Computed values

* Ti3VN4 (Cmmm): rMS-RPBEl E_f -1.4 eV per atom
* ordered Hg0.2Mg0.8S (I-4), +4.5% uniaxial strain along [110]: DFT (r2SCAN) CBM effective mass 0.31 m₀
* In2Ga3Al2As7 (R3m): PET-OMat-S (machine-learned potential) frequency of the lowest Γ-point optical mode (negative values denote imaginary frequencies) 28.72 cm-1
* Hf4NbN4 (I4/m): DFT (r2SCAN) D(E) averaged from about 0.2 eV below to about 0.2 eV above EF 0.300 states/eV per atom, isotropic shear modulus μ (Hill approximation) 153.1 GPa, modulus of elasticity (Hill average) 382.4 GPa, C11 476.9 GPa, C12 176.6 GPa, C13 119.7 GPa
* MgSnP2O8 (C2/m), -1% biaxial strain in the (010) plane: DFT (r2SCAN) (remark: doubtful) mh* (harmonic average over directions) 2.008 m₀
* NaRuO3 (R-3c): AM05 (remark: not the ground state; doubtful) maximum local spin moment 0.319 μB
* SnPt3S4Se4 (P3m1), at 1 GPa: SCAN+rVV10 volume 20 A^3/atom
* PbMn2Cl6 (P-31m): DFT (PBEsol) maximum local spin moment 4.400 μB
* orthorhombic PdSn, +1.5% uniaxial strain along [100], other dimensions held: DFT (r2SCAN) D(E) averaged from about 0.2 eV below to about 0.2 eV above EF 0.235 states/eV per atom, elastic strain energy 2.100 meV/atom, axial stress under uniaxial loading (tensile positive) 2.251 GPa
* Li2Au2SeS (C2/m), +1% biaxial strain in the (010) plane, other dimensions held: hybrid DFT (HSE06) mean NN distance 2.406 angstrom, shortest Li–neighbor distance in the first coordination shell 2.447 angstrom
* CsCrSO6 (P312), on the lattice of CsMoSO6: DFT (r2SCAN) maximum local spin moment 1.339 μB
* PbMg2O3 (Immm): AM05 mh* (harmonic average over directions) 0.446 m₀